ωB97X-D3(BJ) gives the vapor-phase ligand metathesis of InCl$_3$ with GeH$_4$ giving InHCl$_2$ and GeH$_3$Cl an interatomic distance R(In-H) of the newly created bond in the first product of 1.69 Å, a Mayer bond order (MBO) of the newly formed In–H bond in the first product of 0.95, a charge on In in the first product from Hirshfeld population analysis of 0.62 e, a Ge-Cl distance (new bond, second product) of 2.15 Å, a Mayer bond order (MBO) of the newly formed Ge–Cl bond in the second product of 1.01 and a Hirshfeld charge at the Ge center of the second product of 0.33 e.